First-principles data

According to PBEsol+DMFT, ScRu2As2 (scandium ruthenium arsenide) [Fmmm, orthorhombic] has a largest screened d-shell local moment in the paramagnetic phase of 0.035 μB, a max. d-shell μ_inst of 1.441 μB and a quasiparticle mass renormalisation of 1.077. According to PBEsol+DMFT, a (101) film of Ta3WMn2 (about 12 Å thick ({310} on the underlying cubic axes), with Cr for the outermost Mn) has a largest screened d-shell local moment in the paramagnetic phase of 3.241 μB and a max. d-shell μ_inst of 3.579 μB. At the PBEsol+DMFT level, manganese replacing iron in La2FeIr3P4 (lanthanum iron iridium phosphide) [P-4m2, tetragonal] (1/4 substitution) shows a largest screened d-shell local moment in the paramagnetic phase of 1.905 μB and a max. d-shell μ_inst of 2.624 μB. According to PBEsol+DMFT, the (0001) surface of Mn2PtNi9 intermetallic [P-3m1, trigonal] (12.3 Å thick) has a largest screened d-shell local moment in the paramagnetic phase of 3.951 μB and a max. d-shell μ_inst of 4.034 μB. According to PBEsol+DMFT, indium replacing palladium in Co3Pt2Pd2Ni intermetallic [P-4m2, tetragonal] (1/8 substitution) has a largest screened d-shell local moment in the paramagnetic phase of 1.786 μB and a max. d-shell μ_inst of 1.969 μB. At the PBEsol+DMFT level, Cs2Li2TiO4 (cesium lithium titanium oxide) [P-1, triclinic] shows a largest screened d-shell local moment in the paramagnetic phase of 0.035 μB and a max. d-shell μ_inst of 1.236 μB. At the PBEsol+DMFT level, CoFe intermetallic [P-6m2, hexagonal] shows a largest screened d-shell local moment in the paramagnetic phase of 1.602 μB and a max. d-shell μ_inst of 2.312 μB. At the PBEsol+DMFT level, V2FeIr9 intermetallic [P4/mmm, tetragonal] (remark: not the ground state) shows a largest screened d-shell local moment in the paramagnetic phase of 1.953 μB and a max. d-shell μ_inst of 2.448 μB.